First-principles data

wurtzite aluminum phosphide
functional: r²SCAN+rVV10
magnetic moment: 0.0 μB/atom

CuAuI2 (space group Cmme)
functional: r²SCAN+rVV10
magnetic moment: 0.0 μB/atom

sodium tetrafluoroaluminate (space group Cmcm, orthorhombic)
functional: r2SCAN
magnetic moment: 0.0 μB/atom

Tl3ZnF5 (space group P-43m)
functional: r2SCAN
magnetic moment: 0.0 μB/atom

Li2SnTe3 (space group C2/m, monoclinic)
functional: r²SCAN+rVV10
magnetic moment: 0.0 μB/atom

Co23B6 (space group Fm-3m)
functional: r2SCAN
magnetic moment: 1.2 μB/atom

ThOTe (space group P4/nmm)
functional: r²SCAN+rVV10
magnetic moment: 0.0 μB/atom

Pb3BiF9 (space group Pm-3m, cubic)
functional: r2SCAN
magnetic moment: 0.0 μB/atom

Ho2NiBi2 (space group P-4m2, tetragonal)
functional: r2SCAN
remark: 4f moments left out
magnetic moment: 0.0 μB/atom

NdIrGe2 (space group Immm, orthorhombic)
functional: r2SCAN
remark: 4f moments left out
magnetic moment: 0.0 μB/atom

Tl3AsTeS2 (space group P212121)
functional: HSE06+D3
magnetic moment: 0.0 μB/atom

cobalt diphosphide (space group P21/c, monoclinic)
functional: r2SCAN
magnetic moment: 0.0 μB/atom

Li2GeMoO6 (space group R3, rhombohedral)
functional: r²SCAN+rVV10
magnetic moment: 0.0 μB/atom

YHfRh2 (space group Cmcm)
functional: r²SCAN+rVV10
magnetic moment: 0.0 μB/atom

TlSc2InS4 (space group R-3m, rhombohedral)
functional: r²SCAN+rVV10
magnetic moment: 0.0 μB/atom

Li2MgCl4 (space group Cmmm, orthorhombic)
functional: r2SCAN
magnetic moment: 0.0 μB/atom

AlB2N3 (space group P-62m, hexagonal)
functional: HSE06+D3
magnetic moment: 0.0 μB/atom

PbSi2O6 (space group P-31m, trigonal)
functional: r²SCAN+rVV10
magnetic moment: 0.0 μB/atom

ZnAl2Se4 (space group I-4)
functional: vdW-DF-cx
magnetic moment: 0.0 μB/atom

HfSnS3 (space group Pnma, orthorhombic)
functional: r²SCAN+rVV10
magnetic moment: 0.0 μB/atom

Cu3Ga (space group P63/mmc, hexagonal)
functional: r2SCAN
magnetic moment: 0.0 μB/atom

dihafnium sulfide (space group P63/mmc, hexagonal)
functional: r²SCAN+rVV10
magnetic moment: 0.0 μB/atom

BaY2NiO5 (space group Immm, orthorhombic)
functional: r2SCAN
magnetic moment: 0.0 μB/atom

Cs2TiO3 (space group Cmcm)
functional: r2SCAN
magnetic moment: 0.0 μB/atom